Calculated properties

r2SCAN + Landauer transport run on Mo at the Σ3 (112)[1-10] symmetric tilt grain boundary in fcc Cu, substituting for Cu, 1.6 solute atoms per nm² (remark: this method missed its lab check on pure metals' clean boundaries; what a magnetic solute adds depends strongly on the functional; the functionals differ on the solute's moment; may not be converged) finished: excess specific resistance relative to the clean boundary = 0.45 fΩ m², specific resistance (resistance × area) = 0.555 fΩ m², ⟨R⟩, average electron reflection probability = 38.4 %, G/A (Landauer) = 0.6928 ×10¹⁵ S/m²
LAK + Landauer transport run on Ta solute at the fcc Ir Σ3 (112)[1-10] STGB, substituted for Ir, areal solute concentration 1.38 atoms/nm² (remark: the same calculation in r2SCAN missed its lab check on pure metals' clean boundaries; the solute hardly binds there; the solute's site lies off the boundary plane; may not be converged) finished: excess specific resistance relative to the clean boundary = 0.071 fΩ m², specific resistance (resistance × area) = 0.674 fΩ m², ⟨R⟩, average electron reflection probability = 57.0 %, G/A (Landauer) = 0.8445 ×10¹⁵ S/m²